Computed values

We ran rev-vdW-DF2//r²SCAN+rVV10 on the reaction O-Zr(NEtMe)3* + N2H4 → O-Zr(NEtMe)2(NHNH2)* + HNEtMe (co-reactant's ligand exchange; following O-H* + Zr(NEtMe)4 → O-Zr(NEtMe)3* + HNEtMe; the grafted Zr is bonded to one O and one OH of the surface) on α-cristobalite SiO2(101) with a single-silanol density of 4.9 nm⁻² (slab area 1.63 nm² per cell) (remark: not checked against measurements; includes a rearrangement after desorption; other bonds change too) and found that its ΔE_des (gaseous product) is -0.02 eV.